When the recoil ejection of Hf from the surface of rearranged form of bare monoclinic HfO2(001), then modified (O replaced by S: 11.4 per nm²) (kick along the outward normal to the Hf atom, which has 2 Hf-O and 5 Hf-S bonds to the surface and lies 1.36 Å below the highest atom, 1.06 nm² cell at 0 K, one trajectory after a recoil of 21.3 eV, the departing fragment being the kicked atoms with any ligands that hung on them, less any that have broken away) is calculated with r2SCAN molecular dynamics, the kinetic energy of the leaving fragment in the normal direction, t = 10.59 fs is 19.84 eV, the kinetic energy of the leaving fragment in the normal direction, t = 22.62 fs is 17.06 eV, the kinetic energy of the leaving fragment in the normal direction, t = 35.52 fs is 15.14 eV, the kinetic energy of the leaving fragment in the normal direction, t = 46.81 fs is 13.86 eV, the kinetic energy of the leaving fragment in the normal direction, t = 61.08 fs is 12.16 eV and the kinetic energy of the leaving fragment in the normal direction, t = 73.75 fs is 10.46 eV.
When the reaction Ru(chd)(CO)3* → Ru(chd)(CO)2* + CO* on Ru(10-15) precovered with 5.9 CO per nm² (1.69 nm² cell, chd: 1,3-cyclohexadiene) is calculated with RPBE//rev-vdW-DF2, the ETS − EIS, with the adsorbed reactant as initial state is 0.16 eV.